We ran DFT (r2SCAN) on PdPtTe₂ (space group P3̄m1) (4 GPa) and found that its density of states within about 0.2 eV of the Fermi level is 0.470 states/eV per atom.
We ran optB86b-vdW on Sr₂TiSnO₆ (space group Pmm2) and found that its volume is 12.9 Å³ per atom.
We ran DFT (PBEsol) on HfZr₂TiO₈ (space group I4̄2m) (ε_biax = -2% in the (110) plane) and found that its strain normal to the (110) plane is 2.583 %.
We ran DFT (PBE) on HfPbSi2O8 (space group I-4m2) and found that its calculated smallest direct gap is 1.121 eV.
When boron nitride (BN) (space group Fmm2) (ε_biax = -1.2% in the (010) plane) is calculated with DFT (LDA), the energy relative to the unstrained cell is 9.156 meV/atom and the mean in-plane stress, positive in tension is -14.31 GPa.
We ran DFT (PBE) on InAlSb₂ (space group P4̄m2) (ε_biax = -1.5% in the (001) plane) (remark: without LO-TO splitting) and found that its highest zone-center phonon frequency is 306 cm⁻¹.
When double perovskite Ba₂CaIrO₆ is calculated with DFT (PBEsol) (remark: not the ground state), the net magnetic moment is 0.25 μB per atom.
When HfTa (space group Pm-3m) is calculated with DFT (PBE), the density of states within about 0.4 eV of the Fermi level is 1.709 states/eV per atom and the energy relative to the Cmmm order is 32.42 meV/atom.
When GeSi₉ (space group R3m) ([11̄00] axis strained by +2%, remaining dimensions unchanged) is calculated with DFT (PBE), the mean distance to the nearest neighbour is 2.379 Å, the shortest distance from Ge to its first shell of neighbours is 2.407 Å and the longest distance from Ge to its first shell of neighbours is 2.432 Å.
When W₂V₂Se₇Te (space group P3m1) is calculated with PBE+D3(BJ), the density of states within about 0.4 eV of the Fermi level is 0.344 states/eV per atom, the spin polarisation near the Fermi level is -24.70 % and the largest spin moment on one atom is 0.844 μB.
We ran PBE+D3(BJ) on ZrTiS₄ (space group P3̄m1) (ε_biax = +2% in the (0001) plane) (remark: doubtful: the gap is so narrow that the bands may be crossed or inverted) and found that its calculated band gap is 0.10 eV.
When ZrVC₂ (space group R3̄m) (keeping the TiVC₂ lattice) is calculated with DFT (PBE), the mean distance to the nearest neighbour is 2.087 Å and the mean distance from the Zr site to its 6 nearest neighbours is 2.205 Å.
We ran vdW-DF-C09 on layered perovskite distrontium ruthenate and found that its calculated band gap is 0.00 eV.
We ran HSEsol on scandium tantalate (ScTaO₄) (space group P4̄m2) and found that its calculated smallest direct gap is 4.337 eV.
We ran HSE06@PBE on cubic perovskite calcium hafnate (4 GPa) and found that its calculated smallest direct gap is 5.806 eV.
When SnPtS₂Se₂ (space group Pm) (uniaxial [010] strain of +2.4%) is calculated with PBE+D3(BJ), the energy relative to the unstrained cell is 4.074 meV/atom and the uniaxial stress, positive in tension is 2.580 GPa.
When CoTiNi₂Ge₄ (space group Pm) is calculated with PET-OMat-S (machine-learned potential), the lowest optical phonon at the zone centre (negative if imaginary) is 79.19 cm⁻¹.
We ran DFT (PBEsol) on BaCaMn₂Bi₄ (space group P4mm) (ε_biax = +1% in the (100) plane) (remark: not the ground state) and found that its volume is 28.8 Å³ per atom.
When hcp vanadium (space group P6₃/mmc) is calculated with DFT (r2SCAN), the density of states within about 0.2 eV of the Fermi level is 1.711 states/eV per atom and the mean Fermi velocity is 3.242 10⁵ m/s.
When NaBaZrBiO₆ (space group F4̄3m) is calculated with revPBE (remark: doubtful: it includes the strain energy of another functional's geometry), the formation energy is -2.10 eV per atom.
When Nb₂W₃C₂N₃ (space group Pm) is calculated with WC, the calculated band gap is 0.00 eV.
When Cd₄S₃Se (space group P3m1) (2 GPa) is calculated with DFT (PBE) (remark: doubtful), the static dielectric constant is 9.9.
We ran DFT (PBE) on an atomically thin sheet of Re₂Se₃S (remark: doubtful) and found that its electron affinity is 3.86 eV.
We ran DFT (PBE) on Ti₃Pd₃GeSi₂ (space group P6̄2m) (ε_biax = -3.6% in the (0001) plane) and found that its volume is 14.8 Å³ per atom.
We ran MACE-MPA-0 (machine-learned potential) on Ga₃AlN₄ (space group R3̄m) and found that its volume is 9.4 Å³ per atom.
We ran MEAM (force field) on MnFeCo₆ (space group P4/mmm) and found that its lowest optical phonon at the zone centre (negative if imaginary) is 126.7 cm⁻¹.
We ran SevenNet-0 (machine-learned potential) on Hf₂ZrNbO₈ (space group Pmm2) and found that its volume is 11.3 Å³ per atom.
When Mg₂AsCl (space group R3m) is calculated with PBE+D3(BJ), the elastic constant C44 is 11.55 GPa, the Poisson's ratio (Hill average) is 0.357, the longitudinal speed of sound in a polycrystal is 3.909 km/s, the transverse speed of sound in a polycrystal is 1.841 km/s and the elastic Debye temperature is 208.1 K.
When CdGa2S4 (space group Cccm) is calculated with PET-OMat-S (machine-learned potential), the lowest optical phonon at the zone centre (negative if imaginary) is -61.21 cm⁻¹.
We ran r²SCAN+D3(BJ) on InGa3Se4 (space group P3m1) and found that its calculated band gap is 1.06 eV.
When ScZnAlO₄ (space group R3m) (biaxially strained by -3% in the (0001) plane, cell otherwise fixed) is calculated with revTPSS, the calculated smallest direct gap is 3.396 eV.
We ran MACE-MPA-0 (machine-learned potential) on CdFeO2 (space group Pmmm) (remark: doubtful) and found that its highest zone-centre vibration of the computed cell is 494.1 cm⁻¹.